LaMg2Ge2 in I4/mmm was studied in r²SCAN, where its absolute value of the nuclear quadrupole coupling constant of magnesium equals 0.833 MHz, its highest NQR transition frequency for Mg equals 0.250 MHz, its V_zz at the Ge nucleus equals 11.5 ×10²¹ V/m², its EFG asymmetry (Ge) equals 0.00, its absolute value of the nuclear quadrupole coupling constant of germanium equals 54.3 MHz and its highest NQR transition frequency for Ge equals 9.05 MHz. hexagonal Ba2Zn6Ge3 in P-62m, No. 189 was studied in r²SCAN, where its average QTAIM atomic volume of Ba equals 26.0 Å³, its average QTAIM atomic volume of Zn equals 18.0 Å³ and its average QTAIM atomic volume of Ge equals 25.4 Å³. tetragonal Ti2Ni9Cu in P4/mmm, No. 123 was studied in r²SCAN, where its V_zz at the Ti nucleus equals 0.03 ×10²¹ V/m², its V_zz at the Cu nucleus equals 0.19 ×10²¹ V/m², its EFG asymmetry (Cu) equals 0.00, its absolute value of the nuclear quadrupole coupling constant of copper equals 1.03 MHz and its highest NQR transition frequency for Cu equals 0.517 MHz. Within r2SCAN+rVV10, monoclinic InAlS2 in C2/m, No. 12 is found to have an average volume per atom of 24.8 Å³/atom. Ba2SbS3 in Immm was studied in r2SCAN+rVV10, where its second-order elastic constant C11 equals 58.6 GPa, its second-order elastic constant C12 equals 24.3 GPa, its second-order elastic constant C13 equals 21.3 GPa, its second-order elastic constant C22 equals 124 GPa, its second-order elastic constant C23 equals 20.8 GPa and its second-order elastic constant C33 equals 122 GPa. Within r²SCAN, Sr3Pd2Cu2Ge4 in Immm is found to have an interband ε_2 at 0.5 eV of 25, an interband ε_2 at 0.75 eV of 28, an interband ε_2 at 1 eV of 21, an interband ε_2 at 1.25 eV of 26, an interband ε_2 at 1.5 eV of 23 and an interband ε_2 at 2 eV of 8.8. Hf3Ni2Cu4 in P-62m was studied in r²SCAN, where its R(450 nm) equals 51 %, its R(550 nm) equals 48 %, its R(633 nm) equals 52 % and its R(650 nm) equals 52 %. Within r2SCAN+U, monoclinic Cr(SeO3)2 in P2_1/c, No. 14 is found to have a m_h at 6° to the (001) plane normal of 2.8 mₑ, a hole mass along the b-axis of 5.8 mₑ and an effective mass of holes at 6° to the a-axis of 5.9 mₑ. triclinic C18H32N4O4 in P-1, No. 2 was studied in r2SCAN+rVV10, where its m_e* at 2° from b equals 4.9 mₑ and its conduction-band effective mass along the bc-plane normal equals 40 mₑ. Within r²SCAN, Ag5(AsO4)F2 in Amm2 is found to have a 2p orbital population per O atom (occupied states) of 5.0, an occupied O 2p band centre relative to the VBM of -3.95 eV, a 2p orbital population per F atom (occupied states) of 5.7 and an occupied F 2p band centre relative to the VBM of -3.96 eV. Within HSE, trigonal CrCmTeO6 in P-31c, No. 163 is found to have a computed bandgap energy of 4.06 eV. Within r2SCAN+rVV10, triclinic C16H12BrNO2 in P-1, No. 2 is found to have an effective electron mass at 21° to the a direction of 2.5 mₑ, a m_e* at 9° from [1−11] of 3.8 mₑ and a m_e* at 2° from [1−1−1] of 13 mₑ.